First-principles data

| Formula | Space group | Case | Theory | Remark | Result |
|---|---|---|---|---|---|
| Mn substituting for Si at the Σ11 (113)[1-10] symmetric tilt grain boundary in fluorite NiSi2 | - | one solute atom per 0.72 nm² | RPBE | not checked against measurements; the cut leaves faces that lie above the crystal's plain ones | solute-induced change in the work of separation per solute atom in the Rice-Wang model, lowest-energy site on either fracture surface (negative = embrittling) 0.83 eV |
| H–O bond cleavage in OH* on Si-terminated tetragonal WSi2(112) precovered to 14.5 O per nm² | - | periodic surface cell of 1.24 square nanometres | optB88-vdW//rev-vdW-DF2 | the same calculation in rev-vdW-DF2 missed its lab check on clean surfaces' barriers; the layer has a lower arrangement that the search missed; the surface itself rearranges; the layer rearranges into a lower form than its reference; may include a further rebuilding of the surface | difference in gas-referenced transition-state energy between the covered and clean surfaces (covered − clean) 0.17 eV |
| Mo diffusion along the coincidence interface of Ru(0001) with Ti-terminated TiN(111) | - | matched at 16:13 surface cells, rotated by 13.9°, TiN strained by 0.3% and 0.3% | PBEsol | the same calculation in r2SCAN missed its lab check; an idealized interface | E_m(Mo_Ru–V_Ru) along [2-1-10] 2.69 eV; E_m(Mo_Ru–V_Ru) along [01-10] 2.69 eV |
| c-indium sesquioxide | - | Ga_In-Zn_In, charge 0, spin 1/2, on the In site with 6 O at a mean 2.18 Å and the In site with 6 O at a mean 2.19 Å, about C1 symmetry, nucleus: Zn with 5 O at 2.00 to 2.30 Å, part of the defect, 2.66 Å from the atom with the most spin | DD-PBE0 on HSE06 geometries | a lower, rearranged state exists; the isotropic part lacks core polarization | isotropic hyperfine coupling constant of ⁶⁷Zn -16.7 MHz; Zn-67 anisotropic HFCC A_dip (A∥ = A_iso + 2A_dip) 1.18 MHz |
| solid Ti2(C7H12N3)4(NtBu)2 (C7H12N3 has SMILES C1CN=C2[N-]CCCN2C1) | - | orthorhombic molecular crystal in Pbca with 4 formula units in the unit cell | rev-vdW-DF2 | - | Ti-N bond length (avg.) 2.138 Å; Ti-C bond length (avg.) 2.624 Å; mean bridged Ti–Ti separation 3.470 Å; closest intermolecular C···H contact 2.61 Å; closest intermolecular N···H contact 2.55 Å; shortest intermolecular H···H distance 2.16 Å |
| reaction RhF6* → RhF5* + F* on Si-terminated MnP-type RhSi(011) (axes b < a < c) precovered with 3.8 N(CH3)2 per nm² | - | periodic surface cell of 1.58 square nanometres | RPBE//rev-vdW-DF2 | the layer rearranges into a higher form than its reference, and a lower one may exist; any barrier to entering the layer is left out | E_TS relative to the gas-phase reactant -5.18 eV |
| cuprite dicopper oxide | - | V_Cu-H_i, charge 0, C3v symmetry, local vibrational mode: the 4th highest of 5, mostly of atoms other than the defect's H, 2-fold degenerate, in a phonon gap | r2SCAN | its lab check passed, but had no case like this; may depend on the cell's size and k-points | mode frequency (harmonic) 483 cm^-1; harmonic frequency with the defect's H replaced by D 475 cm^-1 |
| hafnon (hafnium orthosilicate) | - | F_O-Ti_Hf, charge 0, spin 1/2, about Cs symmetry, nucleus: Ti with 7 O at 2.01 to 2.33 Å, part of the defect and with the most spin | r2SCAN on HSE06 geometries | - | local spin population from Voronoi analysis 0.921 electrons |
| baddeleyite (zirconium oxide) | - | C_O-Y_Zr, charge 0, spin 1/2, on the O site with 3 Zr at a mean 2.09 Å, about C1 symmetry, nucleus: Zr with 6 O at 2.09 to 2.31 Å and 1 C at 2.25 Å, 2.25 Å from the atom with the most spin | HSE06 | the isotropic part is numerically unsure by about 3 MHz; the isotropic part lacks core polarization | isotropic hyperfine parameter a for zirconium-91 11.5 MHz |
| H-covered Ge(111) with one adatom bound to each topmost Ge | - | etch step (*Ge)3Ge(OH) + H2O(g) + H2O(g) → (*Ge)2Ge(OH)2 + *GeH + H2O(g) (H2O breaking the Ge-Ge back bond, with a second H2O as the proton's relay), lateral cell size: 1.25 nm² | HSE06-D3(BJ)//r2SCAN+rVV10 | not checked against measurements | total binding energy of the two coadsorbed reactants relative to the free molecules and surface (negative if bound) -0.87 eV; E(separated products) − E(separated reactants) 0.85 eV; reaction energy E_rxn (separated reactants to separated products, best of the sites sampled) 0.77 eV; reaction energy before product desorption (relative to isolated reactants) 0.53 eV; energy required to desorb the volatile reaction product 0.32 eV |
| α-Al2O3 | R-3c | Ga on Al's site next to interstitial H, net spin 1 μB at charge -2 and 0 μB at charge -3, in a metastable form at charge -3 | DD-r2SCAN | the pair isn't bound at some charges; such barriers missed their lab check, and real ones can be far lower | classical barrier to electron trapping by the defect in charge state -2, from configuration-coordinate curves 0.08 eV; ΔE_b for e⁻ capture (Marcus), initial charge state -2 0.08 eV |
| shorted capacitor of polar (Pca21) Hf0.5Zr0.5O2 (001) on Ti-ended TiN(111) and under RuAl(110) | - | 8 cation planes thick, ordered alloy, rock-salt TiN and CsCl-type RuAl strained to fit the film, abrupt single-domain model, polarization counted from cubic fluorite, polarized toward the top interface, planes counted from the interface that the polarization points away from | r2SCAN+rVV10 | not checked against measurements | layer-resolved density of states at E_F for cation layer 7 0.0048 per eV per cation; layer-resolved density of states at E_F for cation layer 8 0.090 per eV per cation |